Calculated properties

At the LDA level, intermetallic Sc$_{4}$FeGa$_{3}$ in P4/mmm, no. 123 shows a calculated energy gap of 0.00 eV.

At the PBEsol+DMFT level, the (110) surface of Ca$_{4}$FeO$_{5}$ (calcium iron oxide) in I4/m, no. 87 (10.4 Å slab) shows a calculated energy gap of 1.26 eV.

According to HSEsol, RbLiPbCl$_{6}$ (rubidium lithium lead chloride) in P312, no. 149 has a calculated energy gap of 3.02 eV.

According to HSE06, the (100) surface of PdTe$_{5}$ (palladium telluride) in P2/m, no. 10 (5.1 Å slab) has a calculated energy gap of 0.20 eV.

According to HSE06, CaMgTe$_{2}$Mo$_{2}$O$_{12}$ in P$\bar{4}$, no. 81 has a calculated energy gap of 4.24 eV.

At the optB88-vdW level, intermetallic YbIr$_{2}$ in Fd$\bar{3}$m, no. 227 (remark: 4f levels left out) shows a calculated energy gap of 0.00 eV.

At the HSE06 level, the (11-20) surface of HfZrBiSb in P-3m1 (4.1 Å film) shows a calculated energy gap of 0.00 eV.

At the HSE06 level, intermetallic TiCu$_{4}$ (100) in Pnma, no. 62 (6.7 Å slab) shows a calculated energy gap of 0.00 eV.

According to HSE06, intermetallic Ta$_{6}$Nb$_{5}$ (001) in C2/m, no. 12 (6.2 Å slab) has a calculated energy gap of 0.00 eV.

At the r2SCAN level, intermetallic RhAuCuZn (110) in F$\bar{4}$3m, no. 216 (10.6 Å slab) shows a calculated energy gap of 0.00 eV.

According to HISS+SOC, W2NiCuAl4 in Pmmm has a calculated energy gap of 0.00 eV.

At the HSE06 level, Sr$_{5}$Se$_{4}$Te (001) in I4/m, no. 87 (12.6 Å slab) shows a calculated energy gap of 3.02 eV.

At the PBEsol level, the (100) surface of BaCoSi (barium cobalt silicide) in P4/nmm, no. 129 (7.8 Å slab) shows a calculated energy gap of 0.00 eV.

At the vdW-DF-C09 level, Sr$_{2}$Zn$_{3}$As$_{2}$O$_{2}$ (100) in I4/mmm, no. 139 (4.1 Å slab) shows a calculated energy gap of 0.79 eV.

At the r2SCAN level, BaBi$_{2}$O$_{6}$ (barium bismuth oxide) in P$\bar{3}$1m, no. 162 shows a calculated energy gap of 1.92 eV. Experimentally, BaBi2O6 (P-31m) has an optical gap of 1.93 eV (diffuse reflectance).

According to HSE06+D3(BJ), ZnBi$_{2}$F$_{12}$ (zinc bismuth fluoride) in P$\bar{1}$, no. 2 has a calculated energy gap of 4.33 eV.

According to MS-PBEl, intermetallic WNi$_{3}$Zn$_{2}$ (101) in P4/mmm, no. 123 (12.9 Å slab) has a calculated energy gap of 0.00 eV.

At the rev-vdW-DF2 level, Nb6WRh in I4/mmm shows a calculated energy gap of 0.00 eV.

According to HSE06, MgZnIn2Si2N6 in P1 has a calculated energy gap of 3.13 eV.

According to BEEF-vdW, the (010) surface of SrMgAu in Pnma (8.9 Å film) has a calculated energy gap of 0.00 eV.

At the HSE06 level, rock-salt YS (001) (16.4 Å slab) shows a calculated energy gap of 0.00 eV. Experimentally, bulk YS (Fm-3m) has a band gap of 0 eV (a metal, no gap).

According to HSE06, Ge$_{3}$Si (010) in Pmm2, no. 25 (19.5 Å slab, dangling bonds saturated with H) has a calculated energy gap of 0.85 eV.

At the HSE06 level, intermetallic Fe$_{2}$Pd$_{3}$Pt$_{3}$ in Fmmm, no. 69 (remark: not the ground state) shows a calculated energy gap of 0.00 eV.

At the HSE06+D3 level, an atomically thin sheet of WMoS$_{3}$Se in Pmn2$_{1}$, no. 31 (3-layer-thick film) shows a calculated energy gap of 1.40 eV.